DFT results

* a-Ta2O5 functionalized with OH at 4.7 groups/nm², Cl atom (in Cl4Ta; bonded to Ta; accepting an H bond from O; one of 4 alike) of the adsorbed product of the step O-H* + TaCl5 → O-TaCl4* + HCl, surface concentration Γ = 0.79 nm⁻²: r²SCAN ΔSCF on r²SCAN+rVV10 geometries (remark: its lab check passed, but had no case like this; one small patch, and a learned potential made the glass; the surface is metastable, as it has a lower form; the product may have lower forms) binding energy Eb of the chlorine 2p3/2 level with respect to the vacuum level of the surface without adsorbates (calibrated to one measured line) 203.67 eV
* α-quartz SiO2, substitutional C impurity at the O site neighboring the K interstitial, charge 0, spin 1/2, about C1 symmetry, nucleus: K with 8 O at 2.48 to 3.01 Å, part of the defect, 4.96 Å from the atom with the most spin: HSE06 hybrid DFT (remark: the sign means little, as η is near 1) e²qQ/h of ³⁹K 4.44 MHz, quadrupolar asymmetry parameter ηQ 0.97
* the reaction SiFI3* → SiFI2* + I* on Co/Si-terminated CoSi2(110): rev-vdW-DF2 (remark: this method missed its lab check) energy barrier for the surface reaction from the adsorbed initial state 0.14 eV, TS energy vs. gas-phase reactant -0.90 eV
* Si(OEt)4 adsorbed on Si(111), with one Cl on each top Si atom, molecularly adsorbed at 0.87 per nm²: r²SCAN+rVV10 nearest nonbonded approach of adsorbate O to surface Cl 3.22 Å
* monolayer α-In2Se3-type Ga2SeTe2 whose planes run Te, Ga, Se, Ga, Te from the bottom, second-lowest form kept from a search in a 1×1 cell, on the polar form's lattice, space group Cm: r²SCAN+rVV10 (remark: not checked against measurements; the polar form has no barrier to reversal; only roughly relaxed, and may have returned to the polar or another known form) magnitude of ΔV across it 0.12 V, height difference h between the uppermost and lowermost atomic planes 6.72 Å
* O3 on the Co(0001) surface covered by one monolayer of H occupying fcc threefold hollows, molecularly adsorbed at 1.19 per nm²: r²SCAN+rVV10 (remark: not checked against measurements; at best metastable, as a reacted form is lower in r2SCAN+rVV10) adsorption energy E_ads (negative = exothermic) -1.42 eV
* otherwise H-covered Ge(110), reaction C2H4(g) → C2H4* (addition to dangling bonds; one C atom bonds to each site) at two top atoms that face each other across a trough (bare Ge and bare Ge), 1.36 nm² cell: HSE06-D3(BJ)//r²SCAN+rVV10 (remark: not checked against measurements) adsorption energy before reaction (negative if bound) -0.63 eV, energy of reaction, from isolated reactants to product -2.30 eV
* A-type La2O3, substitutional Y impurity at the La site neighboring a substitutional Y impurity at the La site, charge +1, spin 1/2, about Cs symmetry, nucleus: La with 7 O at 2.37 to 2.71 Å, 4.34 Å from the atom with the most spin: HSE06 hybrid DFT ∫(ρ↑ − ρ↓) dV over the atom's Voronoi cell 0.002 electrons, integrated p spin density inside the atomic PAW sphere 0.002 electrons, d-orbital spin population in the atom's PAW sphere -0.001 electrons
* gas-phase dissociative electron attachment e⁻ + PMe2(SiMe3) → PMe2 + SiMe3⁻: PBE0-D3(BJ)//ωB97X-D3(BJ) (remark: not checked against measurements) reaction threshold energy from thermochemistry at 0 K 2.25 eV
* the gas-phase ion-pair formation e⁻ + Ir(iPr-amd)(C2H4) → Ir(C2H4)⁻ + iPr-amd⁺ (rearranged) + e⁻, iPr-amd: N,N'-diisopropylacetamidinato: ωB97M-V//ωB97X-D3(BJ) (remark: not checked against measurements; a ground state's spin is unsure; spin-contaminated) reaction threshold energy from thermochemistry at 0 K 8.76 eV
* layered hexagonal phase of GaN containing lithium at 12.5% and zirconium at 25% of the cation sites, constrained to stay flat, zero stress, one Ga30Zr12Li6N48 special quasirandom structure (SQS): r²SCAN+rVV10 V per cation 23.79 Å³, ratio of lattice constants c/a 1.335
* a shorted capacitor of wurtzite Al0.67Sc0.33N (0001) between Pt(111) electrodes, 8 cation planes thick, ordered alloy with zigzag chains of the rarer cation, fcc Pt strained to fit the film, single domain, with 1/3 O added for each outermost cation at its top interface, polarized away from the top interface: PBEsol on r²SCAN+rVV10 geometries (remark: not checked against measurements; an interface reacted) top-interface n-type SBH change from its stoichiometric value -0.29 eV